{"formula": "Ti5Sn3Si", "sg": "P63/mcm", "xc": "r²SCAN", "remark": "metallic, and in good metals electrons carry most of the heat", "bulk/shear modulus ratio": 1.45, "longitudinal wave velocity [km s⁻¹]": 6.01, "speed of sound (transverse waves) [km s⁻¹]": 3.60, "mean sound velocity vm [km s⁻¹]": 3.99, "Debye temperature (ΘD) [K]": 454, "minimum lattice thermal conductivity [W/m·K]": 1.1}
{"formula": "SrIn2N2", "sg": "P63/mmc", "xc": "r²SCAN", "bulk/shear modulus ratio": 1.57, "longitudinal wave velocity [km s⁻¹]": 5.29, "speed of sound (transverse waves) [km s⁻¹]": 3.11, "mean sound velocity vm [km s⁻¹]": 3.45, "Debye temperature (ΘD) [K]": 395, "minimum lattice thermal conductivity [W/m·K]": 0.95}
{"formula": "trigonal aluminum chromium fluoride (Al2CrF9)", "sg": "P-3m1, No. 164", "xc": "r2SCAN+U", "bulk/shear modulus ratio": 1.80, "longitudinal wave velocity [km s⁻¹]": 8.58, "speed of sound (transverse waves) [km s⁻¹]": 4.85, "mean sound velocity vm [km s⁻¹]": 5.39, "Debye temperature (ΘD) [K]": 695, "minimum lattice thermal conductivity [W/m·K]": 1.9}
{"formula": "YMn2AlO2(BO3)2", "sg": "Pc", "xc": "r2SCAN+U", "bulk/shear modulus ratio": 2.48, "longitudinal wave velocity [km s⁻¹]": 7.23, "speed of sound (transverse waves) [km s⁻¹]": 3.70, "mean sound velocity vm [km s⁻¹]": 4.15, "Debye temperature (ΘD) [K]": 558, "minimum lattice thermal conductivity [W/m·K]": 1.7}
{"formula": "rock salt silver(I) chloride", "xc": "r²SCAN", "bulk/shear modulus ratio": 6.03, "longitudinal wave velocity [km s⁻¹]": 3.32, "speed of sound (transverse waves) [km s⁻¹]": 1.22, "mean sound velocity vm [km s⁻¹]": 1.39, "Debye temperature (ΘD) [K]": 149, "minimum lattice thermal conductivity [W/m·K]": 0.42, "experiment": "longitudinal speed of sound = 3.132 km/s (rock salt, 293 K, Hill average of single-crystal constants, ultrasonic pulse), transverse speed of sound = 1.194 km/s (rock salt, 295 K, Hill average of single-crystal elastic constants, ultrasonic pulse), Debye temperature = 183 K (298 K, calorimetric, room temperature fit)"}
{"formula": "NiAs-type nickel(II) telluride", "sg": "P63/mmc, No. 194", "xc": "r²SCAN", "remark": "metallic, and in good metals electrons carry most of the heat", "bulk/shear modulus ratio": 1.55, "longitudinal wave velocity [km s⁻¹]": 3.45, "speed of sound (transverse waves) [km s⁻¹]": 2.03, "mean sound velocity vm [km s⁻¹]": 2.25, "Debye temperature (ΘD) [K]": 254, "minimum lattice thermal conductivity [W/m·K]": 0.60}
{"formula": "trigonal Co2Ni2Cu intermetallic", "sg": "P-3m1, No. 164", "xc": "r²SCAN", "remark": "metallic, and in good metals electrons carry most of the heat", "bulk/shear modulus ratio": 2.17, "longitudinal wave velocity [km s⁻¹]": 6.02, "speed of sound (transverse waves) [km s⁻¹]": 3.22, "mean sound velocity vm [km s⁻¹]": 3.59, "Debye temperature (ΘD) [K]": 484, "minimum lattice thermal conductivity [W/m·K]": 1.4}
{"formula": "tetragonal lithium silver oxide (LiAgO)", "sg": "I4/mmm, No. 139", "xc": "r²SCAN", "bulk/shear modulus ratio": 2.87, "longitudinal wave velocity [km s⁻¹]": 4.42, "speed of sound (transverse waves) [km s⁻¹]": 2.15, "mean sound velocity vm [km s⁻¹]": 2.42, "Debye temperature (ΘD) [K]": 305, "minimum lattice thermal conductivity [W/m·K]": 0.87}
{"formula": "Ca2Y", "sg": "Cmcm", "xc": "r²SCAN", "remark": "metallic, and in good metals electrons carry most of the heat", "bulk/shear modulus ratio": 1.74, "longitudinal wave velocity [km s⁻¹]": 4.16, "speed of sound (transverse waves) [km s⁻¹]": 2.37, "mean sound velocity vm [km s⁻¹]": 2.64, "Debye temperature (ΘD) [K]": 232, "minimum lattice thermal conductivity [W/m·K]": 0.43}
{"formula": "orthorhombic Cu2AsS3", "sg": "Cmc21, No. 36", "xc": "r²SCAN", "remark": "metallic, and in good metals electrons carry most of the heat", "bulk/shear modulus ratio": 3.56, "longitudinal wave velocity [km s⁻¹]": 4.49, "speed of sound (transverse waves) [km s⁻¹]": 2.03, "mean sound velocity vm [km s⁻¹]": 2.29, "Debye temperature (ΘD) [K]": 252, "minimum lattice thermal conductivity [W/m·K]": 0.65}
{"formula": "Ca3Nb4O12F2", "sg": "R-3m", "xc": "r²SCAN", "bulk/shear modulus ratio": 1.50, "longitudinal wave velocity [km s⁻¹]": 7.77, "speed of sound (transverse waves) [km s⁻¹]": 4.61, "mean sound velocity vm [km s⁻¹]": 5.11, "Debye temperature (ΘD) [K]": 639, "minimum lattice thermal conductivity [W/m·K]": 1.7}
{"formula": "triclinic C10H11NO2", "sg": "P-1, No. 2", "xc": "r2SCAN+rVV10", "bulk/shear modulus ratio": 2.02, "longitudinal wave velocity [km s⁻¹]": 4.21, "speed of sound (transverse waves) [km s⁻¹]": 2.30, "mean sound velocity vm [km s⁻¹]": 2.57, "Debye temperature (ΘD) [K]": 374, "minimum lattice thermal conductivity [W/m·K]": 1.2}
{"formula": "C15 CaNi2", "sg": "Fd-3m", "xc": "r²SCAN", "remark": "metallic, and in good metals electrons carry most of the heat", "bulk/shear modulus ratio": 2.26, "longitudinal wave velocity [km s⁻¹]": 5.25, "speed of sound (transverse waves) [km s⁻¹]": 2.77, "mean sound velocity vm [km s⁻¹]": 3.09, "Debye temperature (ΘD) [K]": 373, "minimum lattice thermal conductivity [W/m·K]": 0.98}
{"formula": "tetragonal calcium nickel arsenide (CaNiAs)", "sg": "I41md, No. 109", "xc": "r²SCAN", "remark": "metallic, and in good metals electrons carry most of the heat", "bulk/shear modulus ratio": 1.99, "longitudinal wave velocity [km s⁻¹]": 5.33, "speed of sound (transverse waves) [km s⁻¹]": 2.92, "mean sound velocity vm [km s⁻¹]": 3.26, "Debye temperature (ΘD) [K]": 364, "minimum lattice thermal conductivity [W/m·K]": 0.87}
{"formula": "monoclinic strontium gallium iridium oxide (Sr3GaIrO7)", "sg": "Cm, No. 8", "xc": "r²SCAN", "remark": "metallic, and in good metals electrons carry most of the heat", "bulk/shear modulus ratio": 1.91, "longitudinal wave velocity [km s⁻¹]": 5.64, "speed of sound (transverse waves) [km s⁻¹]": 3.13, "mean sound velocity vm [km s⁻¹]": 3.49, "Debye temperature (ΘD) [K]": 440, "minimum lattice thermal conductivity [W/m·K]": 1.2}
{"formula": "Nd3FeGaS7", "sg": "P63", "xc": "r²SCAN", "bulk/shear modulus ratio": 2.16, "longitudinal wave velocity [km s⁻¹]": 4.54, "speed of sound (transverse waves) [km s⁻¹]": 2.43, "mean sound velocity vm [km s⁻¹]": 2.71, "Debye temperature (ΘD) [K]": 288, "minimum lattice thermal conductivity [W/m·K]": 0.66}
{"formula": "Ba2Pd6AuB", "sg": "R-3m", "xc": "r²SCAN", "remark": "metallic, and in good metals electrons carry most of the heat", "bulk/shear modulus ratio": 2.90, "longitudinal wave velocity [km s⁻¹]": 3.79, "speed of sound (transverse waves) [km s⁻¹]": 1.84, "mean sound velocity vm [km s⁻¹]": 2.07, "Debye temperature (ΘD) [K]": 227, "minimum lattice thermal conductivity [W/m·K]": 0.56}
{"formula": "tetragonal Ca4Zn intermetallic", "sg": "I4/mmm, No. 139", "xc": "r²SCAN", "remark": "metallic, and in good metals electrons carry most of the heat", "bulk/shear modulus ratio": 1.56, "longitudinal wave velocity [km s⁻¹]": 4.38, "speed of sound (transverse waves) [km s⁻¹]": 2.58, "mean sound velocity vm [km s⁻¹]": 2.85, "Debye temperature (ΘD) [K]": 259, "minimum lattice thermal conductivity [W/m·K]": 0.49}
{"formula": "orthorhombic AuGeTe", "sg": "Pca21, No. 29", "xc": "r²SCAN", "remark": "metallic, and in good metals electrons carry most of the heat", "bulk/shear modulus ratio": 3.04, "longitudinal wave velocity [km s⁻¹]": 3.43, "speed of sound (transverse waves) [km s⁻¹]": 1.64, "mean sound velocity vm [km s⁻¹]": 1.84, "Debye temperature (ΘD) [K]": 192, "minimum lattice thermal conductivity [W/m·K]": 0.45}
{"formula": "triclinic CuC6O6S2F4·6H2O", "sg": "P-1, No. 2", "xc": "r2SCAN+rVV10", "bulk/shear modulus ratio": 2.45, "longitudinal wave velocity [km s⁻¹]": 3.60, "speed of sound (transverse waves) [km s⁻¹]": 1.85, "mean sound velocity vm [km s⁻¹]": 2.07, "Debye temperature (ΘD) [K]": 289, "minimum lattice thermal conductivity [W/m·K]": 0.89}
{"formula": "tetragonal WNi4Pt5 intermetallic", "sg": "P4/mmm, No. 123", "xc": "r²SCAN", "remark": "metallic, and in good metals electrons carry most of the heat", "bulk/shear modulus ratio": 2.25, "longitudinal wave velocity [km s⁻¹]": 4.76, "speed of sound (transverse waves) [km s⁻¹]": 2.51, "mean sound velocity vm [km s⁻¹]": 2.81, "Debye temperature (ΘD) [K]": 351, "minimum lattice thermal conductivity [W/m·K]": 0.96}
{"formula": "tetragonal Ta2NbW intermetallic", "sg": "P4/mmm, No. 123", "xc": "r²SCAN", "remark": "metallic, and in good metals electrons carry most of the heat", "bulk/shear modulus ratio": 3.70, "longitudinal wave velocity [km s⁻¹]": 4.44, "speed of sound (transverse waves) [km s⁻¹]": 1.98, "mean sound velocity vm [km s⁻¹]": 2.24, "Debye temperature (ΘD) [K]": 257, "minimum lattice thermal conductivity [W/m·K]": 0.70}
{"formula": "rhombohedral Ca3Ta4O12F2", "sg": "R-3m, No. 166", "xc": "r²SCAN", "bulk/shear modulus ratio": 1.48, "longitudinal wave velocity [km s⁻¹]": 6.60, "speed of sound (transverse waves) [km s⁻¹]": 3.93, "mean sound velocity vm [km s⁻¹]": 4.35, "Debye temperature (ΘD) [K]": 545, "minimum lattice thermal conductivity [W/m·K]": 1.4}
{"formula": "monoclinic sodium strontium chromium fluoride (NaSr2CrF8)", "sg": "P21/c, No. 14", "xc": "r2SCAN+U", "bulk/shear modulus ratio": 2.02, "longitudinal wave velocity [km s⁻¹]": 4.75, "speed of sound (transverse waves) [km s⁻¹]": 2.59, "mean sound velocity vm [km s⁻¹]": 2.89, "Debye temperature (ΘD) [K]": 359, "minimum lattice thermal conductivity [W/m·K]": 0.96}